First-principles data

compound, symmetry, theory, remark, formation enthalpy [eV per atom]
orthorhombic As3InS6, #36, DFT-r2SCAN, -, -0.19
tetragonal In2V3Ta3, #107, AM05, doubtful: it includes the strain energy of another functional's geometry, 0.04
Ba2LaAcO4Br2, Amm2, r2SCAN+rVV10, -, -3.28
Ti4C2PSe, P-6m2, BEEF-vdW, -, -1.04